Calculated properties

cubic MnKCl3 by r²SCAN+U → number of electrons in occupied 3p states per K atom 6.0, K 3p-band center vs. VBM (occupied states) -12.12 eV, number of electrons in occupied 3d states per Mn atom 5.2, Mn 3d-band center vs. VBM (occupied states) -2.39 eV, number of electrons in occupied 3p states per Cl atom 5.7, Cl 3p-band center vs. VBM (occupied states) -1.83 eV
MgLa3N (space group Pmmm) by r²SCAN+rVV10 → number of electrons in occupied 5d states per La atom 2.1, occupied La 5d band center relative to the Fermi level -1.35 eV, number of electrons in occupied 4f states per La atom 0.1, occupied La 4f band center relative to the Fermi level -1.64 eV, number of electrons in occupied 2p states per N atom 3.9, occupied N 2p band center relative to the Fermi level -3.13 eV
Cs4H2S (space group I-42d) by r²SCAN+rVV10 → number of electrons in occupied 5p states per Cs atom 6.0, Cs 5p-band center vs. VBM (occupied states) -8.51 eV, number of electrons in occupied 1s states per H atom 1.6, H 1s-band center vs. VBM (occupied states) -0.80 eV, number of electrons in occupied 3p states per S atom 5.5, S 3p-band center vs. VBM (occupied states) -0.29 eV
AlAg2KF6 (space group R-3) by r²SCAN → number of electrons in occupied 2p states per F atom 5.7, F 2p-band center vs. VBM (occupied states) -3.42 eV